According to B3LYP-D4/C-PCM with 12 explicit outer waters, the aqueous [Ge(C2H3NO2)(OH)3]⁻ ion (trigonal bipyramidal, singlet, ligand bound by 1 O on N and 1 carbonyl O; ligand, in any protonation state: acetohydroxamate) has a mean bond length from Ge to the ligand's O on N of 1.854 Å, an average Ge–O_carbonyl distance of 1.970 Å, a Ge–O(H) bond length (avg.) of 1.822 Å, a no. of H-bonds donated to outer H₂O of 3 and a nHB accepted from outer-shell waters of 8.